Simulation summary

compound  case  method  enthalpy relative to the R32 structure [meV/atom]
YAH (yttrium orthoaluminate)  at 4 GPa  PBEsol  -131.6